Computed values

Within WC, a sheet of ordered In0.5Ga0.5Te (remark: doubtful) is found to have an electron effective mass m* of 0.12 mₑ.
Within DFT (r2SCAN), zinc sulfide (space group #156) (+2.4% uniaxial strain along [1-100]) is found to have a lattice parameter along the a axis of 3.870 Å, a c-axis length of 30.98 Å, a ρ_calc of 4.096 g/cm³, an average nearest-neighbor distance of 2.336 Å, a min. S–1NN distance of 2.334 Å and a longest S–neighbour distance in the first coordination sphere of 2.356 Å. Experimentally, unstrained ZnS (hexagonal, P63mc) has a density of 3980 kg/m³ (298 K).
Within DFT (PBE), In2GaAlN4 (space group P3m1) is found to have a bulk modulus B_0 of 145 GPa.
Within DFT (PBEsol), BaAl2ZrO6 (space group #123) (remark: doubtful: it includes the strain energy of another functional's geometry) is found to have a ΔH_f of -2.93 eV per atom.
Within PET-OMat-S (machine-learned potential), HfTa2N3 (space group P-3m1) is found to have a min. optical phonon freq. at Γ (imag. as negative) of 89.91 cm-1.
LiBiSn2O6 (space group #123) was studied in HSE06@PBE, where its calculated E_gap equals 3.21 eV.
Within r²SCAN+D3(BJ), Mo2SeTe3 (space group Pm) (-1% biaxial strain in the (001) plane) is found to have a volume of 24.2 Å3/atom.
ordered Cs0.2Rb0.8 (space group #12) was studied in DFT (LDA), where its lattice parameter along the a axis equals 22.46 Å, its b equals 7.691 Å, its c-axis length equals 4.716 Å, its ρ_calc equals 1.949 g/cm³, its average nearest-neighbor distance equals 4.636 Å and its conventional unit-cell parameter β equals 96.90 °.
Within DFT (PBE), TaNbMo3 (space group #160) is found to have a lattice parameter along the a axis of 4.538 Å, a c-axis length of 14.02 Å, a ρ_calc of 11.20 g/cm³, an average nearest-neighbor distance of 2.754 Å, a min. Ta–1NN distance of 2.771 Å and a longest Ta–neighbour distance in the first coordination sphere of 3.204 Å.
BaMgSe2 (space group #166) was studied in DFT (PBE), where its volume equals 28.4 Å3/atom.
Within rev-vdW-DF2, Hf2TaSe6 (space group #164) (+6.75% shear strain between [11-20] and [1-100]) is found to have an average nearest-neighbor distance of 2.629 Å, a min. Ta–1NN distance of 2.616 Å and a longest Ta–neighbour distance in the first coordination sphere of 2.660 Å.
ScNbSe4 (space group #187) (+2.4% biaxial strain in the (0001) plane) was studied in PBE+D3(BJ), where its lattice parameter along the a axis equals 3.539 Å, its c-axis length equals 12.48 Å, its ρ_calc equals 5.569 g/cm³, its average nearest-neighbor distance equals 2.651 Å, its min. Sc–1NN distance equals 2.682 Å and its longest Sc–neighbour distance in the first coordination sphere equals 2.682 Å.